Calculated properties

At the vdW-DF-cx level, the (11-20) surface of MgSn4Te5 (space group R-3m) (4.4 Å film) (remark: doubtful: it includes the strain energy of another functional's geometry) shows a γ_surf of 0.34 J/m2. According to hybrid DFT (HSE06), the (100) surface of AgZn2GaO4 (space group I-42m) (12.0 Å film) has a γ_surf of 1.18 J/m2. At the optPBE-vdW level, a (10-11)-oriented surface of HfV6Sn6 intermetallic (space group P6/mmm) (12.4 Å slab) (remark: doubtful: it includes the strain energy of another functional's geometry) shows a γ_surf of 1.38 J/m2. According to vdW-DF2, the (110) surface of NbCo2Cu (space group Fm-3m) (8.2 Å film) (remark: doubtful: it includes the strain energy of another functional's geometry) has a γ_surf of 1.82 J/m2. At the r2SCAN+rVV10 level, a (1 0 0)-oriented surface of AuCu2NiSn2 intermetallic (space group C2/m) (19.5 Å slab) shows a γ_surf of 1.13 J/m2. At the vdW-DF3-opt2 level, a (1 0 0)-oriented surface of Ti7Rh intermetallic (space group Immm) (7.7 Å slab) (remark: doubtful: it includes the strain energy of another functional's geometry) shows a γ_surf of 2.18 J/m2. According to DFT (LDA), Cd5STe4 (11-20) (space group R3m) (9.0 Å slab) (remark: doubtful: it includes the strain energy of another functional's geometry) has a γ_surf of 0.31 J/m2. According to r2SCAN+SOC, a (0 0 1)-oriented surface of Ca8Mg2Rh intermetallic (space group C2/m) (20.1 Å slab) (remark: doubtful: it includes the strain energy of another functional's geometry) has a γ_surf of 0.53 J/m2. According to WC, PbClI (1 0 0) (space group P4/nmm) (14.2 Å slab) (remark: doubtful: it includes the strain energy of another functional's geometry) has a γ_surf of 0.12 J/m2. According to DFT-PBEsol, a (0 0 1)-oriented surface of Sc4TiSb5 (scandium titanium antimonide) (space group I4/mmm) (14.4 Å slab) has a γ_surf of 0.61 J/m2. According to DFT-PBEsol, a (10-11)-oriented surface of BaGa3 intermetallic (space group P63/mmc) (7.3 Å slab) has a γ_surf of 0.64 J/m2. According to PET-OMAD-S (machine-learned potential), a (1 1 0)-oriented surface of Sc2HfIr3 intermetallic (space group P4/mmm) (8.8 Å slab) has a γ_surf of 1.91 J/m2. At the hybrid DFT (HSE06) level, a (0 1 0)-oriented surface of Sr3Cu2O5 (strontium copper oxide) (space group Immm) (3.9 Å slab) (remark: doubtful: it includes the strain energy of another functional's geometry) shows a γ_surf of 0.97 J/m2. According to r2SCAN+SOC, hR24-tungsten triboride (10-10) (space group R-3m) (7.5 Å slab) has a γ_surf of 3.69 J/m2. At the DFT (r2SCAN) level, a (0 1 0)-oriented surface of Ti2V3Si4 (titanium vanadium silicide) (space group P21/c) (6.4 Å slab) shows a γ_surf of 2.66 J/m2. According to hybrid DFT (HSE06), a (11-20)-oriented surface of NbW4Mo intermetallic (space group P3m1) (6.7 Å slab) (remark: doubtful: it includes the strain energy of another functional's geometry) has a γ_surf of 3.62 J/m2.